First-principles data

Task: estimate the r2SCAN result for a Zn atom (bonded to 4 O; 3.60 Å from the defect) at an O vacancy with one H 3.9 Å away (charge -1; as H on metal; the missing O was bonded to 1 Ga and 3 Zn; the metals nearest to the vacant site are Zn at 1.5 Å, Zn at 1.6 Å, Zn at 1.8 Å, Zn at 2.0 Å and Zn at 3.3 Å) in amorphous gallium zinc oxide with an atomic Ga:Zn ratio of 1:2 (remark: such values missed their lab check; a learned potential made the glass; metals trap two of the electrons, and in HSE06 such forms are almost never as stable as charge +1).
Answer: quadrupole coupling C_Q of ⁶⁷Zn -22.0 MHz and field-gradient asymmetry η 0.64

Task: estimate the r2SCAN result for a Zn atom (bonded to 4 O; 3.30 Å from the defect) at interstitial H (charge +1; as a hydroxyl; nearest metals Zn at 2.3 Å, Zn at 2.4 Å, Zn at 2.8 Å, Zn at 2.8 Å and Zn at 2.8 Å) in amorphous indium zinc oxide with an atomic In:Zn ratio of 1:5 (remark: such values missed their lab check; a learned potential made the glass).
Answer: quadrupole coupling C_Q of ⁶⁷Zn 27.0 MHz and field-gradient asymmetry η 0.37

Task: estimate the r2SCAN with semicore states result for a Zn atom (bonded to 4 O at 1.94 to 2.15 Å) in amorphous gallium zinc oxide with an atomic Ga:Zn ratio of 1:5 (no defects, quench #3) (remark: such values missed their lab check; a learned potential made the glass).
Answer: quadrupole coupling C_Q of ⁶⁷Zn 16.9 MHz